Computed values

Task: estimate the hybrid DFT (HSE06) result for O(i)-O(i) in 4H-SiC (4H polytype, charge +1, spin 1/2, about Cs symmetry, nucleus: Si with 1 O at 1.71 Å and 3 C at 1.84 to 1.86 Å, 2.53 Å from the atom with the most spin) (remark: this charge is never the stable one).
Answer: N↑ − N↓ in the atom's Voronoi cell 0.006 electrons, s contribution to the site's PAW-sphere spin magnetisation 0.003 electrons and d-projected spin magnetization within the atom's PAW sphere 0.004 electrons

Task: estimate the PBEsol on HSE06 geometries result for V(Si)-Al(Si) in Si (charge 0, spin 1/2, about C2h symmetry, nucleus: Si with 3 Si at 2.35 to 2.40 Å and 1 Al at 2.78 Å, 3.69 Å from the atom with the most spin, mean of 4 alike) (remark: sensitive to the k-mesh).
Answer: N↑ − N↓ in the atom's Voronoi cell 0.041 electrons

Task: estimate the DD-PBE0 on HSE06 geometries result for Ti on Sn's site in rutile SnO2 [P42/mnm] (charge +1, spin 1/2, about C2v symmetry, nucleus: Sn with 6 O at 2.05 to 2.10 Å, 4.76 Å from the atom with the most spin).
Answer: N↑ − N↓ in the atom's Voronoi cell 0.000 electrons

Q: What does r2SCAN on HSE06 geometries give for H(i)-F(O) in HfZrO4 [Pc] (polar orthorhombic phase, Hf and Zr in alternate (001) planes, charge +1, spin 1/2, on the O site with 1 Hf and 2 Zr at a mean 2.11 Å, about C1 symmetry, nucleus: Hf with 7 O at 2.05 to 2.24 Å, 3.4 Å from the atom with the most spin) (remark: this charge is never the stable one)?
A: The N↑ − N↓ in the atom's Voronoi cell is 0.021 electrons.